First-principles data

Crystal; Space group; Method; Remark; Result
PdPt2Sc; #123; WC; -; mean density of states in a window of roughly ±0.4 eV centred on E_F 0.702 states/eV per atom
Pd4ZrHf; #65; LDA; -; mean density of states in a window of roughly ±0.4 eV centred on E_F 0.542 states/eV per atom
Co2Si3Ge; Pn-3m; PBEsol; doubtful; mean density of states in a window of roughly ±0.4 eV centred on E_F 0.351 states/eV per atom
ZrV3S5Te3; #156; LDA; -; "mean density of states in a window of roughly ±0.4 eV centred on E_F 0.790 states/eV per atom; spin polarization near the Fermi level 40.82 %; largest local magnetic moment (spin contribution) 1.127 Bohr magnetons"
VZrHfN3; #186; optB88-vdW; -; mean density of states in a window of roughly ±0.4 eV centred on E_F 0.357 states/eV per atom
CoTaZrSi2; #22; HSE06; -; "mean density of states in a window of roughly ±0.4 eV centred on E_F 0.370 states/eV per atom; spin polarization near the Fermi level 11.60 %; largest local magnetic moment (spin contribution) 1.923 Bohr magnetons"
Cd2Rh; #123; r2SCAN; -; "mean density of states in a window of roughly ±0.4 eV centred on E_F 0.340 states/eV per atom; highest Γ-point phonon frequency of the simulation cell 228.7 1/cm"
Ti3Nb3C4N2; P4mm; SG4; -; mean density of states in a window of roughly ±0.4 eV centred on E_F 0.366 states/eV per atom